Simulation summary

When yavapaiite-type BaHfP<sub>2</sub>O<sub>8</sub> (+0.75% uniaxial strain along [001]) is calculated with r2SCAN, the cell volume per atom is 15 Å^3/atom.
We ran SCAN+rVV10 on K<sub>2</sub>CaCdBi<sub>2</sub> in P-4m2, no. 115 and found that its cell volume per atom is 35 Å^3/atom.
When Ta<sub>6</sub>ZnGa<sub>2</sub>Al<sub>3</sub> in C2, no. 5 is calculated with PBEsol, the cell volume per atom is 16 Å^3/atom.
When CsBiS<sub>2</sub> in R-3m, no. 166 is calculated with BLYP, the cell volume per atom is 33 Å^3/atom.
We ran r²SCAN+rVV10 on BSe in R-3m, no. 166 (-1% biaxial strain in the (0001) plane) and found that its cell volume per atom is 16 Å^3/atom.
When ScAgSSe in R3m is calculated with optB88-vdW, the cell volume per atom is 22 Å^3/atom.
When NbMoN<sub>2</sub> in Pnnm, no. 58 is calculated with PBEsol, the cell volume per atom is 10 Å^3/atom.
We ran HSE06 on LaInAlGe<sub>2</sub> in P3m1, no. 156 and found that its cell volume per atom is 24 Å^3/atom.
We ran r2SCAN on NbIrCo in P63/mmc (at 8 GPa) and found that its cell volume per atom is 13 Å^3/atom.
We ran r2SCAN on antiperovskite Sr<sub>3</sub>SnO in Pm-3m, no. 221 and found that its cell volume per atom is 27 Å^3/atom.
When V<sub>3</sub>Zn<sub>6</sub>Al<sub>2</sub>Ga in C2/m, no. 12 (-1.5% biaxial strain in the (001) plane) is calculated with PET-OMat-S (machine-learned potential), the cell volume per atom is 14 Å^3/atom.
We ran r2SCAN on V<sub>2</sub>Cu<sub>2</sub>C in R-3m, no. 166 and found that its cell volume per atom is 12 Å^3/atom.
When D022 NbAl<sub>3</sub> in I4/mmm, no. 139 is calculated with r2SCAN, the cell volume per atom is 16 Å^3/atom.
When Be3ZnSe4 in P-43m (at 4 GPa) is calculated with GFN1-xTB (tight binding), the cell volume per atom is 18 Å^3/atom.
We ran LDA on Ba<sub>2</sub>SrSO<sub>6</sub> in Fm-3m, no. 225 and found that its cell volume per atom is 13 Å^3/atom.
When SiSSe in C2/m (-1.5% biaxial strain in the (001) plane) is calculated with SevenNet-0+D3(BJ) (machine-learned potential), the cell volume per atom is 25 Å^3/atom.
We ran PBEsol on La<sub>2</sub>Pd<sub>2</sub>GeAs in P-6m2, no. 187 (at 1 GPa) and found that its cell volume per atom is 22 Å^3/atom.
We ran HSE03 on TaPtAl in I4mm, no. 107 and found that its cell volume per atom is 15 Å^3/atom.
We ran PBEsol on ordered In<sub>0.75</sub>Al<sub>0.25</sub>As in P3m1, no. 156 and found that its cell volume per atom is 27 Å^3/atom.
When LuScB2O6 in R-3 (+1% uniaxial strain along [0001]) is calculated with PBEsol, the cell volume per atom is 11 Å^3/atom.
When ordered SiS<sub>0.5</sub>Se<sub>1.5</sub> in Cm, no. 8 is calculated with rVV10, the cell volume per atom is 27 Å^3/atom.
We ran vdW-DF-cx on TiZrNi2 in Amm2 and found that its cell volume per atom is 15 Å^3/atom.
We ran HSE06 on CoGa2 in P4/mmm and found that its cell volume per atom is 15 Å^3/atom.
We ran PET-OMAD-S (machine-learned potential) on TiRu2RhAl2 in Cmmm and found that its cell volume per atom is 13 Å^3/atom.